Computed values

Ag₂BaSb₂ [P4/nmm, no. 129]
functional: r²SCAN+rVV10
hyperbolic bandwidth: 0.59 eV
⟨ε2^inter⟩ (800–2500 nm): 11

AgPtZr [I4mm, no. 107]
functional: DFT-r2SCAN
hyperbolic bandwidth: 0.00 eV
⟨ε2^inter⟩ (800–2500 nm): 9.3